Rb<sub>2</sub>RuO<sub>4</sub> in Pnma
functional: r²SCAN
field gradient Vzz (Ru): 0.77 ×10²¹ V/m²
field gradient's asymmetry (Ru): 0.19
quadrupole coupling size (Ru): 8.54 MHz
highest NQR line (Ru): 2.55 MHz

Ra<sub>2</sub>Al<sub>2</sub>O<sub>5</sub> in Ima2
functional: r²SCAN
mean Bader charge (Ra): 1.58 e
mean Bader charge (Al): 2.54 e
mean Bader charge (O): -1.65 e